ScAl2GaO6 (scandium aluminum gallium oxide) (space group Cm) by DFT (PBEsol) (remark: doubtful: the cell and its end members may not have kept one structure) => ΔH_mix relative to ScGa3O6 (Cm) and ScAl3O6 (Cm) 12.22 meV atom⁻¹